With r2SCAN on r2SCAN+rVV10 geometries, we obtain for a Zr atom (bonded to 4 N, and to 2 O of the surface) of intact adsorbed Zr(NEtMe)4 on hydroxylated monoclinic ZrO2(-111) surface (4.5 bridging OH/nm²) (θ = 0.75 nm⁻²) (remark: a bond of the surface opens) a Bader charge of Zr (ground state) of 2.47 e, a Bader charge of Zr (with the core hole, counting its charge) of 2.37 e and an adsorbate's gain of Bader electrons with the core hole (which overstates the charge transfer) of 0.29.